Q: What does r²SCAN give for AgCd2F9K3 (space group #164)?
A: The Ag 4d partial density of states at the Fermi level per eV per Ag atom is 1.48, the Cd 4d partial density of states at the Fermi level per eV per Cd atom is 0.038 and the F 2p partial density of states at the Fermi level per eV per F atom is 0.11.

Task: estimate the r2SCAN+rVV10 shifted to the HSE06 gap result for Ba2CeAg2Se5 (space group C2/m).
Answer: refractive index at 589 nm for light polarized at 4° to a 3.05, refractive index for 589 nm light polarised parallel to the b-axis 3.17 and 589 nm index of refraction with vibration direction nearly normal to (001) 3.60

Q: What does r²SCAN give for CoPt2Rh3 (space group #12)?
A: The cell volume per atom is 14.0 Å^3/atom.

Q: What does r²SCAN give for PtTaV2 (space group #131)?
A: The average atomic basin volume of tantalum from Bader analysis is 14.7 Å3, the average atomic basin volume of vanadium from Bader analysis is 11.5 Å3 and the average atomic basin volume of platinum from Bader analysis is 23.1 Å3.

Q: What does r²SCAN give for Ba2Zn2Ga (space group C2/m)?
A: The total magnetic moment per atom is 0.09 μB/atom.

Task: estimate the r²SCAN result for Ge2LaMg2 (space group #123).
Answer: number of electrons in occupied 5d states per La atom 2.4, mean energy of the filled lanthanum 5d states measured from the Fermi level -2.18 eV, number of electrons in occupied 4f states per La atom 0.2, mean energy of the filled lanthanum 4f states measured from the Fermi level -1.44 eV, number of electrons in occupied 4s states per Ge atom 1.5 and mean energy of the filled germanium 4s states measured from the Fermi level -8.66 eV

Task: estimate the r²SCAN result for BiCu4Sr (space group #216).
Answer: number of electrons in occupied 3d states per Cu atom 9.8, mean energy of the filled copper 3d states measured from the Fermi level -3.07 eV, number of electrons in occupied 6s states per Bi atom 1.9, mean energy of the filled bismuth 6s states measured from the Fermi level -11.31 eV, number of electrons in occupied 6p states per Bi atom 4.0 and mean energy of the filled bismuth 6p states measured from the Fermi level -3.34 eV

Task: estimate the r2SCAN + SOC result for Lu2O5Zr (space group #63).
Answer: hole-band spin splitting 0.00 meV, valence-band spin-splitting coefficient α 0.00 eV Å, spin splitting of the conduction band 0.00 meV and linear spin-splitting coefficient of the conduction band 0.00 eV Å

Q: What does HSE06 give for K2CuBr4 (space group P4/mmm)?
A: The computed band gap Eg is 2.18 eV.

Task: estimate the r²SCAN result for CaPt2Sc (space group #123).
Answer: E_f -1.16 eV per atom

Task: estimate the r2SCAN+rVV10 result for LiCl2 (space group P-1).
Answer: energy above the convex hull 48 meV/atom, cohesive energy per atom 2.85 eV per atom and mass density 2.07 g/cc

Q: What does r²SCAN give for Ti2Ni3Sn2 (space group R3m)?
A: The Ti 3d partial density of states at the Fermi level per eV per Ti atom is 0.78, the Ni 3d partial density of states at the Fermi level per eV per Ni atom is 0.46, the Sn 5s partial density of states at the Fermi level per eV per Sn atom is 0.008 and the Sn 5p partial density of states at the Fermi level per eV per Sn atom is 0.15.

Task: estimate the r²SCAN result for Ag4AuSn (space group #38) (remark: metallic, and in good metals electrons carry most of the heat).
Answer: ratio of bulk to shear moduli (K/G) 4.34, longitudinal sound velocity 3.34 km/s, vt 1.40 km/s, average speed of sound 1.59 km/s, Debye temperature 179 K and κph,min 0.49 W/m-K

Task: estimate the r²SCAN result for BaO6SnTe (space group #149).
Answer: average electron effective mass 0.48 m_0

Task: estimate the r²SCAN result for PtSi3Y2 (space group #44).
Answer: average interband dielectric loss factor ε″ over the 800–2500 nm band 28

Task: estimate the r²SCAN result for CuPtSn2Y (space group #119).
Answer: spectral reflectance R(λ) at 450 nm 46 %, spectral reflectance R(λ) at 550 nm 45 %, spectral reflectance R(λ) at 633 nm 50 % and spectral reflectance R(λ) at 650 nm 51 %

Q: What does r2SCAN+rVV10 give for C18H18Bi2Br6S4 (space group #2)?
A: The ratio of bulk to shear moduli (K/G) is 1.78, the longitudinal sound velocity is 2.63 km/s, the vt is 1.49 km/s, the average speed of sound is 1.66 km/s, the Debye temperature is 202 K and the κph,min is 0.52 W/m-K.

Q: What does r2SCAN+rVV10 give for AsSe4Sn (space group #12)?
A: The density of states at the Fermi level is 0.40 per eV per atom.

Task: estimate the r2SCAN+rVV10 result for C7H3AgN2O6 (space group #14).
Answer: E_f -0.24 eV per atom

Task: estimate the r²SCAN result for HfMnGa5 (space group P4/mmm).
Answer: size of the spin moment per manganese atom with spin-orbit interaction included 2.55 μ_B

Task: estimate the r2SCAN+U shifted to the HSE06 gap result for CoFFeO4P (space group #9).
Answer: refractive index at 589 nm for light polarized at 11° to a 1.72, refractive index for 589 nm light polarised parallel to the b-axis 1.73 and RI at 589 nm (18° from the c axis) 1.74

Q: What does r²SCAN give for Ga2Hf3N2V (space group #156)?
A: The ρλ figure of merit along the worst transport axis is 224 ×10⁻¹⁶ Ω m².

Q: What does HSE06 give for Br6CsCuMn (space group #1)?
A: The computed smallest valence-to-conduction band separation at the same k-point is 1.36 eV.

Task: estimate the r²SCAN result for InO4Ta (space group #12).
Answer: Ta quadrupolar coupling constant CQ (absolute value) 326 MHz and highest Ta NQR frequency 66.5 MHz

Task: estimate the r²SCAN result for Ca2Zn5Al3 (space group Ibam).
Answer: Ca 3d partial density of states at the Fermi level per eV per Ca atom 0.44, Zn 3d partial density of states at the Fermi level per eV per Zn atom 0.011 and Al 3p partial density of states at the Fermi level per eV per Al atom 0.52

Q: What does r²SCAN give for NbRh2Sc (space group #123)?
A: The Re εr at 633 nm wavelength is -3.8 and the imaginary part of the dielectric constant at a wavelength of 633 nm is 24.

Task: estimate the r2SCAN+U+rVV10 result for BiCu3O2(SeO3)2Cl (space group Pmmn).
Answer: energy above the convex hull 0.0 meV/atom, mass density 5.48 g/cc and E_form (SOC) -0.969 eV per atom
Experiment gives it a density of 5.42 g/cm³ (francisite, calculated from X-ray cell).

Task: estimate the r2SCAN+rVV10 result for ScSe4Y2 (space group #74).
Answer: elastic stiffness C11 101 GPa, elastic stiffness C12 48.8 GPa, elastic stiffness C13 22.4 GPa, elastic stiffness C22 122 GPa, elastic stiffness C23 19.9 GPa and elastic stiffness C33 156 GPa

Q: What does r²SCAN give for Sr2Ni2Ir (space group Immm)?
A: The nearest-neighbour Ni–Ni distance is 2.39 angstrom, the dNN(Ni–Ir) is 2.46 angstrom and the dNN(Sr–Ni) is 3.12 angstrom.

Q: What does r²SCAN give for Al3AuGa4Sr2 (space group #115)?
A: The CIE L* is 80, the a* is -3, the CIE 1976 b* coordinate is -3 and the CIE 1976 a,b chroma is 4.

Q: What does r²SCAN give for CGaMo2 MAX phase?
A: The electric field gradient (EFG) Vzz at molybdenum nuclei is 1.48 ×10²¹ V/m², the molybdenum electric field gradient (EFG) asymmetry parameter is 0.00, the Mo quadrupolar coupling constant CQ (absolute value) is 0.785 MHz, the highest Mo NQR frequency is 0.236 MHz, the electric field gradient (EFG) Vzz at gallium nuclei is -12.3 ×10²¹ V/m² and the gallium electric field gradient (EFG) asymmetry parameter is 0.00.

Q: What does r2SCAN+rVV10 give for C30H32N2 (space group #2)?
A: The elastic stiffness C24 is 3.9 GPa, the elastic stiffness C25 is -1.4 GPa, the elastic stiffness C26 is -0.9 GPa, the elastic stiffness C34 is -4.6 GPa, the elastic stiffness C35 is 3.8 GPa and the elastic stiffness C36 is -1.8 GPa.